Calculated properties

When AlCLi (F-43m, cubic) is calculated with RPA@r²SCAN, the energy of formation is -0.3 eV/atom.

When MnNi₇ (Fm-3m, cubic) (-2.25% biaxial strain in the (001) plane, other dimensions held) is calculated with r²SCAN+rVV10, the density of states within about 0.2 eV of the Fermi level is 0.856 states/eV per atom, the spin polarisation near the Fermi level is -67.20 %, the largest spin moment on one atom is 3.450 μB, the energy relative to the unstrained cell is 16.38 meV/atom and the mean in-plane stress, positive in tension is -11.84 GPa.